First-principles data

Crystal  Symmetry  Theory  Result
trigonal WNbSe2Te2  No. 156  PBE+D3(BJ)  density of states within about 0.2 eV of the Fermi energy 0.582 states/eV per atom
Cd2SeTe  P3m1  GW (G0W0 from PBEsol)  calculated bandgap 0.77 eV